First-principles data

strontium-doped wurtzite ZnO (16.7% of cation sites), stress-free, Zn40Sr8O48 SQS supercell, one configuration by r2SCAN+rVV10 (remark: not checked against measurements) -> square of the thickness-mode electromechanical coupling factor kt 11.1 %
(Zn, Zr)-codoped w-AlN with Zn on 8.33% and Zr on 8.33% of cation sites, (0001)-oriented film at 0% biaxial strain, single Al40Zn4Zr4N48 special quasirandom structure by PBEsol (remark: the same calculation in r2SCAN+rVV10 missed its lab check) -> square of the thickness-mode electromechanical coupling factor kt 9.5 %
B-doped wurtzite AlN (8.33% of cations replaced), dopants in full columns along [0001], relaxed lattice, Al44B4N48 simulation cell by r2SCAN+rVV10 (remark: this method missed its lab check) -> square of the thickness-mode electromechanical coupling factor kt 6.3 %
(Sr, Zr)-codoped w-AlN with Sr on 4.17% and Zr on 4.17% of cation sites, stress-free, Al44Sr2Zr2N48 SQS supercell, one configuration by r2SCAN (remark: the same calculation in r2SCAN+rVV10 missed its lab check) -> square of the thickness-mode electromechanical coupling factor kt 7.7 %